Calculated properties

[r2SCAN+rVV10] magnesium chromium fluoride MgCrF6 (space group P312), point defect V(F)^0, 24-atom host supercell, chemical potentials taken from the elemental phases (remark: doubtful: it includes the strain energy of another functional's geometry): formation energy = 3.0 eV
[r2SCAN+D3(BJ)-ATM] ordered In0.25Ga0.375Al0.375Sb (space group P1), point defect V(Al)^0 (site 1 of 3), 32-atom host supercell, chemical potentials taken from the elemental phases (remark: doubtful): formation energy = 2.4 eV
[HSE06 hybrid DFT] Zr3NbS8 (space group R-3m), neutral S vacancy (next to 3 Zr), 24-atom cell, from the pure elements (remark: doubtful: it includes the strain energy of another functional's geometry): formation energy = 3.8 eV
[DFT-LDA] SnHgCu2S2Se2 (space group C2), point defect Sn(Hg)^0, 32-atom host supercell, chemical potentials taken from the elemental phases (remark: doubtful: it includes the strain energy of another functional's geometry): formation energy = 0.5 eV
[r2SCAN+D3(BJ)] WSTe (space group P-6m2), point defect H(i)^0, 24-atom host supercell, chemical potentials taken from the elemental phases: formation energy = 0.4 eV
[HSE06 hybrid DFT] W-Mo-Ru compound W3Mo3Ru7 (space group R3m), point defect V(Ru)^0 (next to 3 Mo, 5 Ru and 4 W), 52-atom host supercell, chemical potentials taken from the elemental phases (remark: doubtful: it includes the strain energy of another functional's geometry): formation energy = 0.9 eV
[r2SCAN+rVV10+SOC] Mg-Pd-Ag compound MgPd2Ag (space group P4/mmm), point defect Ag(Mg)^0, 32-atom host supercell, chemical potentials taken from the elemental phases: formation energy = 1.5 eV
[r2SCAN meta-GGA] cesium manganese vanadium chloride CsMnVCl6 (space group P312), point defect Cs(i)^0, 27-atom host supercell, chemical potentials taken from the elemental phases (remark: doubtful: the reference from which the result counts may be unsound): formation energy = -3.1 eV
[r2SCAN meta-GGA] In2Ga3Al3P8 (space group Pm), neutral Al vacancy (site 1 of 3), 32-atom cell, from the pure elements: formation energy = 5.1 eV
[r2SCAN meta-GGA] Al3N2As (space group P3m1), point defect Al(i)^0, 48-atom host supercell, chemical potentials taken from the elemental phases: formation energy = 2.9 eV
[MACE-MPA-0 (machine-learned potential)] NaLiH2S2 (space group C2), neutral Li-on-Na antisite, 24-atom cell, from the pure elements: formation energy = 0.0 eV
[HSE06 hybrid DFT] Ta3Cu (space group Pm-3n), neutral Ta-on-Cu antisite, 32-atom cell, Ta-rich (remark: doubtful: it includes the strain energy of another functional's geometry): formation energy = -0.7 eV
[OFR2] LaAuGa2 (space group R-3m), neutral Ga-on-Au antisite, 32-atom cell, from the pure elements (remark: doubtful: it includes the strain energy of another functional's geometry): formation energy = 0.4 eV
[HSE06 hybrid DFT] NbNaRb2OF5 (space group I4mm), point defect V(F)^0 (4-fold site), 30-atom host supercell, chemical potentials taken from the elemental phases (remark: doubtful: it includes the strain energy of another functional's geometry): formation energy = 5.9 eV
[DFT (PBEsol)] titanium palladium silicide Ti2PdSi2 (space group P4/mbm), point defect Si(Pd)^0, 30-atom host supercell, chemical potentials taken from the elemental phases: formation energy = 1.6 eV
[r2SCAN meta-GGA] cesium potassium cadmium fluoride Cs2KCdF6 (space group C2/m), point defect O(i)^0, 30-atom host supercell, chemical potentials taken from the elemental phases: formation energy = 2.1 eV
[DFT-LDA] molybdenum nickel nitride Mo3Ni2N (space group P4132), point defect V(Ni)^0, 24-atom host supercell, chemical potentials taken from the elemental phases (remark: doubtful: it includes the strain energy of another functional's geometry): formation energy = 2.9 eV
[TM] Ti-Rh-Al compound Ti6Rh7Al16 (space group Fm-3m), point defect V(Al)^0 (9-fold site), 29-atom host supercell, chemical potentials taken from the elemental phases: formation energy = 2.9 eV
[r2SCAN meta-GGA] La-Sc-Al compound LaScAl2 (space group Fm-3m), point defect V(Al)^0, 64-atom host supercell, chemical potentials taken from the elemental phases: formation energy = 1.1 eV
[r2SCAN+D3(BJ)] SnZrS2Te2 (space group P-3m1), point defect V(Te)^0, 24-atom host supercell, chemical potentials taken from the elemental phases: formation energy = 0.5 eV
[DFT (PBEsol)] magnesium thallium tin sulfide MgTl2SnS4 (space group I-42m), point defect V(Sn)^0, 32-atom host supercell, chemical potentials taken from the elemental phases (remark: doubtful: the cell's symmetry or starting geometry may have kept it from a lower structure): formation energy = 5.2 eV
[DFT (PBEsol)] magnesium cobalt nickel carbide MgCoNi2C (space group P4/mmm), point defect Co(Ni)^0, 30-atom host supercell, chemical potentials taken from the elemental phases: formation energy = 0.1 eV
[PET-OMAD-S (machine-learned potential)] Hf5Al11 (space group P4mm), neutral H interstitial, 32-atom cell, Hf-rich: formation energy = 0.1 eV
[r2SCAN meta-GGA] Ba2Pd3In (space group R-3m), neutral Pd vacancy, 24-atom cell, from the pure elements: formation energy = 1.2 eV